Simulation summary

- La2CuGaSe5 [No. 36], Zr dopant on a La site, 4a site (0, 0.12, 0), most favorable growth conditions for the defect: r²SCAN+rVV10 with HSE06 band edges (remark: further charges may be stable) formation energy in the +1 charge state with the Fermi level at the valence band maximum 0.61 eV, formation energy in the 0 charge state with the Fermi level at the valence band maximum 1.89 eV, formation energy in the -1 charge state with the Fermi level at the valence band maximum 3.99 eV
- Zn2GeSiN4 [I-4], Zn vacancy, site 2c at 0 0.5 0.25: r²SCAN with HSE06 band edges zero-phonon line (ZPL) for electron capture at q = -1 2.23 eV, lattice relaxation energy for electron capture by the -1 charge state 0.66 eV, mean phonon energy ħω for electron capture at q = -1 74 meV, lower limit of the Huang-Rhys parameter for electron capture at q = -1 9.0, classical CC-diagram barrier to nonradiative electron trapping by a defect of charge -1 0.93 eV, emission maximum assuming radiative electron capture by a center of charge -1 1.57 eV
- ordered Hg0.25Zn0.75Se [No. 31], Fe dopant on a Zn site, site 2a: 0 0.83 0.49: HSE06 E(0/1+) - E_VBM 0.28 eV, donor ionization energy (0/1+) 1.41 eV
- Na2Cr2O7(001) [No. 2], top layer Na, then Na and 3 O, from the bulk band edges: r2SCAN E_vac − E_VBM 6.98 eV